{"compound": "CaCu5-type ThIr5", "method": "r2SCAN", "dω_max/dP [cm-1/GPa]": 2.5, "Grüneisen parameter of the highest-frequency mode": 3.17, "minimum Grüneisen coefficient of vibrational modes with wavenumbers of at least 50 cm-1": 2.3, "bulk modulus B [GPa]": 263}
{"compound": "AgAsS", "space_group": "Pnma", "method": "r2SCAN", "remark": "without LO-TO splitting", "highest phonon wavenumber at q = 0 (without LO–TO splitting) [cm^-1]": 394}
{"compound": "Ba5Nb2O10", "space_group": "Cmc21", "system": "holes", "method": "r²SCAN with spin–orbit coupling", "remark": "The holes are so heavy that they may hop rather than move in bands, which the calculation assumes", "Seebeck coefficient (1e+18 cm⁻³ doping, 300 K) [μV K⁻¹]": 762, "Seebeck coefficient (1e+19 cm⁻³ doping, 300 K) [μV K⁻¹]": 563, "Seebeck coefficient (1e+20 cm⁻³ doping, 300 K) [μV K⁻¹]": 365, "Seebeck coefficient (1e+21 cm⁻³ doping, 300 K) [μV K⁻¹]": 166}
{"compound": "AgAsS2", "space_group": "R-3", "system": "electrons", "method": "r²SCAN with spin–orbit coupling", "Seebeck coefficient (1e+18 cm⁻³ doping, 300 K) [μV K⁻¹]": -677, "Seebeck coefficient (1e+19 cm⁻³ doping, 300 K) [μV K⁻¹]": -478, "Seebeck coefficient (1e+20 cm⁻³ doping, 300 K) [μV K⁻¹]": -280, "Seebeck coefficient (1e+21 cm⁻³ doping, 300 K) [μV K⁻¹]": -80}
{"compound": "orthorhombic NdCoO3", "space_group": "Pnma", "system": "at 300 K", "method": "r²SCAN+U", "50% thermal conductivity accumulation frequency [cm^-1]": 61, "90% thermal conductivity accumulation frequency [cm^-1]": 276}
{"compound": "AgMgIrF6", "space_group": "P-31c", "method": "r2SCAN", "rms atomic displacement of silver per Cartesian direction at 298 K [Å]": 0.123, "rms atomic displacement of magnesium per Cartesian direction at 298 K [Å]": 0.114, "rms atomic displacement of iridium per Cartesian direction at 298 K [Å]": 0.100, "rms atomic displacement of fluorine per Cartesian direction at 298 K [Å]": 0.136}
{"compound": "Pt3GaO8", "space_group": "R-3m", "method": "r²SCAN+rVV10", "F_vib(50 K) [meV/atom]": 73, "F_vib(100 K) [meV/atom]": 72, "F_vib(200 K) [meV/atom]": 64, "F_vib(298 K) [meV/atom]": 49, "F_vib(600 K) [meV/atom]": -30, "F_vib(1000 K) [meV/atom]": -190}
{"compound": "Cu3TaSe3S", "space_group": "R3m", "system": "CB electrons", "method": "r²SCAN with spin–orbit coupling", "maximum power factor per unit relaxation time (PF/τ) at 300 K [×10¹⁰ W/(m K² s)]": 16, "maximum power factor per unit relaxation time (PF/τ) at 600 K [×10¹⁰ W/(m K² s)]": 31, "maximum power factor per unit relaxation time (PF/τ) at 900 K [×10¹⁰ W/(m K² s)]": 36}
{"compound": "KHSeO3", "space_group": "P-1", "method": "r2SCAN", "remark": "without LO-TO splitting", "highest phonon wavenumber at q = 0 (without LO–TO splitting) [cm^-1]": 3119}
{"compound": "GdPS", "space_group": "Pnma", "system": "temp. 600 K", "method": "r2SCAN", "phonon frequency below which 50% of the heat is carried for a grain size of 100 nm [cm^-1]": 73, "phonon frequency below which 90% of the heat is carried for a grain size of 100 nm [cm^-1]": 166}
{"compound": "YMgGaS4", "space_group": "Imma", "method": "r2SCAN", "RMS atomic displacement (Y, a axis, 298 K) [Å]": 0.084, "b-axis RMS displacement of Y at 298 K [Å]": 0.098, "rms displacement of Y along c at 298 K [Å]": 0.097, "RMS atomic displacement (Mg, a axis, 298 K) [Å]": 0.119, "b-axis RMS displacement of Mg at 298 K [Å]": 0.105, "rms displacement of Mg along c at 298 K [Å]": 0.109}
{"compound": "lithium aluminum selenide (LiAlSe2)", "space_group": "Pna21", "system": "temp. 300 K", "method": "r2SCAN", "50% thermal conductivity accumulation frequency [cm^-1]": 38, "90% thermal conductivity accumulation frequency [cm^-1]": 96}
{"compound": "r-boron nitride", "space_group": "R3m", "system": "CB electrons", "method": "HSE06 with spin–orbit coupling", "Seebeck coefficient (1e+18 cm⁻³ doping, 900 K) [μV K⁻¹]": -703, "Seebeck coefficient (1e+19 cm⁻³ doping, 900 K) [μV K⁻¹]": -505, "Seebeck coefficient (1e+20 cm⁻³ doping, 900 K) [μV K⁻¹]": -309, "Seebeck coefficient (1e+21 cm⁻³ doping, 900 K) [μV K⁻¹]": -137}
{"compound": "Zr3Pd4Bi2Sb2", "space_group": "I-42m", "method": "r2SCAN", "cV(298 K) [kJ/(kg K)]": 0.193}
{"compound": "MgFeF6", "space_group": "P-1", "method": "r²SCAN+U and HSE06", "band center of the strongest IR absorption [cm^-1]": 537, "intensity of the strongest IR band [km/mol]": 677, "sum of infrared (IR) band intensities [km/mol]": 2741, "ωLO,max [cm^-1]": 710}
{"compound": "SnGe7Te8", "space_group": "R3m", "system": "CB electrons", "method": "r²SCAN with spin–orbit coupling", "remark": "The undoped crystal's own electrons and holes change the coefficient by 10 μV/K or more up to 10¹⁹ per cm³ at 600 K and up to 10¹⁹ at 900 K, and the second set's often at heavier doping and lower temperature too. Those values, of which some even have their sign reversed, hang on the gap, and on giving electrons and holes the same relaxation time. r2SCAN usually makes a gap too narrow. HSE06 gives these bands a gap of 0.53 eV", "maximum power factor per unit relaxation time (PF/τ) at 300 K [×10¹⁰ W/(m K² s)]": 24, "maximum power factor per unit relaxation time (PF/τ) at 600 K [×10¹⁰ W/(m K² s)]": 85, "maximum power factor per unit relaxation time (PF/τ) at 900 K [×10¹⁰ W/(m K² s)]": 160}
{"compound": "Hf3Ni4Sb2As2", "space_group": "I-42m", "system": "temp. 600 K", "method": "r2SCAN", "phonon thermal conductivity (κph) [W/(m K)]": 3.2, "lattice contribution to thermal conductivity in the isotopically pure limit [W/(m K)]": 3.2, "lattice thermal conductivity of a polycrystal with 100 nm grains [W/(m K)]": 2.3, "lattice thermal diffusivity [mm²/s]": 1.5, "isochoric heat capacity per unit volume [MJ/(m³ K)]": 2.21, "Cv-weighted anharmonic phonon linewidth as % of frequency": 1.8}
{"compound": "SrHfSi3O9", "space_group": "P-6c2", "system": "electrons", "method": "r²SCAN with spin–orbit coupling", "Seebeck coefficient (1e+18 cm⁻³ doping, 300 K) [μV K⁻¹]": -409, "Seebeck coefficient (1e+19 cm⁻³ doping, 300 K) [μV K⁻¹]": -217, "Seebeck coefficient (1e+20 cm⁻³ doping, 300 K) [μV K⁻¹]": -69}
{"compound": "AsTeSe", "space_group": "C2/m", "system": "holes", "method": "HSE06 with spin–orbit coupling", "Seebeck coefficient (1e+18 cm⁻³ doping, 900 K) [μV K⁻¹]": 162, "Seebeck coefficient (1e+19 cm⁻³ doping, 900 K) [μV K⁻¹]": 352, "Seebeck coefficient (1e+20 cm⁻³ doping, 900 K) [μV K⁻¹]": 228, "Seebeck coefficient (1e+21 cm⁻³ doping, 900 K) [μV K⁻¹]": 79}
{"compound": "MgSb2O4", "space_group": "P42/mbc", "system": "at 300 K", "method": "r2SCAN", "lattice contribution to the thermal conductivity parallel to a [W/(m K)]": 3.7, "lattice thermal conductivity κl in the b direction [W/(m K)]": 3.7, "κ_lat (c axis) [W/(m K)]": 6.4}
{"compound": "holmium orthovanadate (HoVO4)", "space_group": "I41/amd", "system": "temp. 300 K", "method": "r2SCAN", "median phonon MFP for thermal transport [nm]": 35, "median velocity of the phonons responsible for heat conduction [km s⁻¹]": 3.0, "median lifetime of heat-carrying phonons [ps]": 11}
{"compound": "CaNb3O8", "space_group": "Cm", "method": "PBEsol+U", "ωLO,max [cm^-1]": 970}
{"compound": "Ba4SiP4", "space_group": "P-43n", "method": "r²SCAN+rVV10", "mean Ba on-site force constant [N/m]": 62, "mean Si on-site force constant [N/m]": 193, "mean P on-site force constant [N/m]": 94}
{"compound": "BaHfSi3O9", "space_group": "P-6c2", "system": "temp. 300 K", "method": "r2SCAN", "phonon thermal conductivity (κph) [W/(m K)]": 2.8, "lattice contribution to thermal conductivity in the isotopically pure limit [W/(m K)]": 2.8, "lattice thermal conductivity of a polycrystal with 100 nm grains [W/(m K)]": 1.9, "lattice thermal diffusivity [mm²/s]": 1.4, "isochoric heat capacity per unit volume [MJ/(m³ K)]": 1.94, "Cv-weighted anharmonic phonon linewidth as % of frequency": 1.8}